PBEsol run on TiNb3C2P2 (P3m1), (11-20) surface, 4.9 Å film finished: electron work function = 4.18 eV
r2SCAN run on (110)-oriented Mg2TaPt3 surface (P4/mmm), 8.1 Å thick film finished: electron work function = 4.47 eV
r2SCAN run on (110)-oriented LaPtAuGa2 surface (P4/nmm), 6.6 Å thick film finished: electron work function = 3.80 eV
r²SCAN+SOC run on (110)-oriented Nb3Au surface (P4/mmm), 11.9 Å thick film finished: electron work function = 4.43 eV